## Si0.4286N0.5714 glass, iron-for-silicon substitution (Fe_{Si}), site-averaged
HSE06 results
remark: this method failed its lab check in oxides; a learned potential made the glass; only 2 of 6 sites gave a value
effective correlation energy U (charge -1): 1.75 eV
effective correlation energy U (charge -2): 1.04 eV

## N18.18O45.45Si36.36 glass, nitrogen monovacancy (V_{N}), site-averaged
HSE06 results
remark: this method failed its lab check in oxides; a learned potential made the glass; HSE06 spreads holes too much in silica
effective correlation energy U (charge 0): 0.25 eV

## O71.43Ta28.57 glass, interstitial titanium (Ti_{i}), site-averaged
HSE06 results
remark: this method failed its lab check; a learned potential made the glass; only 3 of 6 sites gave a value
effective correlation energy U (charge +2): -0.07 eV

## amorphous Al0.25Hf0.125O0.625, bismuth on the aluminum site, average over sites
HSE06 results
remark: this method failed its lab check; a learned potential made the glass
effective correlation energy U (charge +1): -0.11 eV
effective correlation energy U (charge 0): 2.95 eV

## O66.67Zr33.33 glass, holes trapped by the film itself, site-averaged
HSE06 results
remark: this method failed its lab check; a learned potential made the glass
effective correlation energy U (charge +1): -0.79 eV

## amorphous Zr2Al2O7, Co on Al's site, mean over sites
HSE06 results
remark: this method failed its lab check; a learned potential made the glass
effective correlation energy U (charge 0): 1.37 eV
effective correlation energy U (charge -1): 2.70 eV

## amorphous In0.1429Ga0.1429Zn0.1429O0.5714, selenium on the indium site, average over sites
HSE06 results
remark: this method failed its lab check; a learned potential made the glass
effective correlation energy U (charge +1): 2.88 eV

## O60Y40 glass, zirconium-for-yttrium substitution (Zr_{Y}), site-averaged
HSE06 results
remark: this method failed its lab check; a learned potential made the glass; only 3 of 6 sites gave a value
effective correlation energy U (charge 0): 0.05 eV